monoclinic HfSeTe (P21/m), sheet, 2L
functional: rev-vdW-DF2
cleavage energy: 0.3 J/m2